Task: estimate the r2SCAN result for LaIrGeSi2 [No. 107].
Answer: net magnetic moment μ 0.00 μ_B/atom

Task: estimate the r2SCAN result for Y2Be2SiO7 [P-421m].
Answer: net magnetic moment μ 0.00 μ_B/atom

Q: What does r2SCAN+U give for MnPt3O6 [No. 65]?
A: The net magnetic moment μ is 0.00 μ_B/atom.

Q: What does r2SCAN give for AgCoF6 [No. 2]?
A: The net magnetic moment μ is 0.25 μ_B/atom.

Q: What does r2SCAN give for Ta2NiB2 [P4/mbm]?
A: The net magnetic moment μ is 0.00 μ_B/atom.

Q: What does r2SCAN+rVV10 give for Al(SO4)F [No. 2]?
A: The net magnetic moment μ is 0.00 μ_B/atom.

Q: What does HSE06 give for GaSiO3 [No. 1]?
A: The net magnetic moment μ is 0.00 μ_B/atom.

Q: What does r2SCAN+rVV10 give for MgIn2S4 [P4122]?
A: The net magnetic moment μ is 0.00 μ_B/atom.